We ran GGA-PBE on orthorhombic Pd3Pb2S2 in Imma and found that its magnetic moment is 0.00 μB per atom.
When rhombohedral Li6Mo2O9 in R-3m is calculated with r²SCAN, the magnetic moment is 0.00 μB per atom.
When orthorhombic YThB8 in Cmmm is calculated with r²SCAN, the magnetic moment is 0.00 μB per atom.
We ran r²SCAN on triclinic Cu4V2O9 in P1 and found that its magnetic moment is 0.00 μB per atom.
We ran r²SCAN+D4 on triclinic C3S2Cl4 in P-1 and found that its magnetic moment is 0.00 μB per atom.
We ran r²SCAN+rVV10 on RbK2Br3 in I4/mmm and found that its magnetic moment is 0.00 μB per atom.
We ran r²SCAN on orthorhombic caesium nitrate (CsNO3) in Pmmn and found that its magnetic moment is 0.00 μB per atom.
We ran r²SCANh on triclinic Li3ZnAlS4 in P1 and found that its magnetic moment is 0.00 μB per atom.
We ran r²SCAN+rVV10 on rock-salt cadmium(II) telluride in Fm-3m and found that its magnetic moment is 0.00 μB per atom.
When orthorhombic Na2GdO2(O2) in Pmmm is calculated with r²SCAN (remark: the magnetic order is undecided), the magnetic moment is 0.86 μB per atom.
We ran r²SCAN on 2-MnP4 in P-1 and found that its magnetic moment is 0.00 μB per atom.
When orthorhombic CsMoO2N in Pbcm is calculated with r²SCAN, the magnetic moment is 0.00 μB per atom.